Task: estimate the TASK result for tetragonal CuMg2InS4 in #121.
Answer: calculated offset of the lowest direct gap above the band gap from the TASK meta-GGA 0.00 eV

Task: estimate the TASK result for rhombohedral Cs3Ag3As2 in #166.
Answer: calculated offset of the lowest direct gap above the band gap from the TASK meta-GGA 0.24 eV

Q: What does TASK give for LiNbO3-type magnesium metastannate?
A: The calculated offset of the lowest direct gap above the band gap from the TASK meta-GGA is 0.13 eV.

Task: estimate the TASK result for tetragonal lithium metathioborate in #122.
Answer: calculated offset of the lowest direct gap above the band gap from the TASK meta-GGA 0.00 eV

Task: estimate the TASK result for Sr2GeSe2S2 in Ama2.
Answer: calculated offset of the lowest direct gap above the band gap from the TASK meta-GGA 0.00 eV

Q: What does TASK give for chalcopyrite MgSnP2?
A: The calculated offset of the lowest direct gap above the band gap from the TASK meta-GGA is 0.11 eV.

Task: estimate the TASK result for rhombohedral CdIn4As4Se in #160.
Answer: calculated offset of the lowest direct gap above the band gap from the TASK meta-GGA 0.00 eV

Q: What does TASK give for BaSb2O6 in P-31m?
A: The calculated offset of the lowest direct gap above the band gap from the TASK meta-GGA is 0.13 eV.

Q: What does TASK give for rhombohedral platinum disulfide in #166?
A: The calculated offset of the lowest direct gap above the band gap from the TASK meta-GGA is 0.20 eV.

Task: estimate the TASK result for wurtzite gallium nitride in #186.
Answer: calculated offset of the lowest direct gap above the band gap from the TASK meta-GGA 0.00 eV

Q: What does TASK give for Ca3Al2P4 in C2/c?
A: The calculated offset of the lowest direct gap above the band gap from the TASK meta-GGA is 0.00 eV.

Task: estimate the TASK result for Cd2ZnSe2S in Cmc21.
Answer: calculated offset of the lowest direct gap above the band gap from the TASK meta-GGA 0.00 eV

Task: estimate the TASK result for orthorhombic BaCu2Te2 in #62.
Answer: calculated offset of the lowest direct gap above the band gap from the TASK meta-GGA 0.00 eV

Task: estimate the TASK result for Na3VO4 in Pmn21.
Answer: calculated offset of the lowest direct gap above the band gap from the TASK meta-GGA 0.05 eV

Task: estimate the TASK result for orthorhombic BaCaTi2O6 in #25.
Answer: calculated offset of the lowest direct gap above the band gap from the TASK meta-GGA 0.40 eV

Q: What does TASK give for monoclinic Sr2P2Se6 in #14?
A: The calculated offset of the lowest direct gap above the band gap from the TASK meta-GGA is 0.00 eV.